DFT results

Within PBEsol, a neutral vacant Ti site in TiGeO₄ in I4₁md (48 atoms per supercell) (remark: doubtful: the moment doesn't fit the electron count, so bands are partly filled on this k-mesh) is found to have a M_tot per cell of 2.298 μ_B and a maximum local spin moment of 0.486 μ_B.

The (100) surface of BaH2TeO2F4 in Pmn21 (4.1 Å film) was studied in r2SCAN, where its E_vac − E_CBM equals 1.44 eV.